Task: estimate the r2SCAN result for Hg₃Te₂S [P3̄m1] (remark: doubtful).
Answer: formation energy 0.0 eV atom⁻¹

Q: What does PBEsol give for Al3B2As5 [R3m]?
A: The formation energy is -0.1 eV atom⁻¹.

Q: What does LDA give for NbMo2ReS8 [P-6m2] (remark: doubtful: it includes the strain energy of another functional's geometry)?
A: The formation energy is -1.1 eV atom⁻¹.

Task: estimate the PBE result for Cu₇Zn [P2/m] (remark: doubtful: it includes the strain energy of another functional's geometry).
Answer: formation energy 0.0 eV atom⁻¹

Q: What does SevenNet-l3i5 (machine-learned potential) give for MgZn₃GeO₆ [R3m]?
A: The formation energy is -1.5 eV atom⁻¹.

Task: estimate the optB88-vdW result for HfGe2TiO8 [Pmm2] (remark: doubtful: it includes the strain energy of another functional's geometry).
Answer: formation energy -2.5 eV atom⁻¹

Measurements on LaSe (Fm-3m) find a formation enthalpy of -398.5 kJ/mol (298.15 K, derived from measured atomisation enthalpy, Knudsen effusion mass spectrometry).
Task: estimate the r2SCAN result for NaCl-type LaSe.
Answer: formation energy -2.3 eV atom⁻¹

Task: estimate the PBE result for Y₄Te₂Se [R3̄m].
Answer: formation energy -1.3 eV atom⁻¹

Q: What does PBE+U give for Sn2MnO4 [Fd-3m]?
A: The formation energy is -1.7 eV atom⁻¹.

Q: What does PBEsol give for orthorhombic LiInSe₂?
A: The formation energy is -0.8 eV atom⁻¹.

Task: estimate the PBE result for ordered Hf₀.₅Zr₀.₅ [P6̄m2] (remark: doubtful: it includes the strain energy of another functional's geometry).
Answer: formation energy 0.0 eV atom⁻¹

Q: What does PBE give for a 2D sheet of CdCl₂?
A: The formation energy is -1.2 eV atom⁻¹.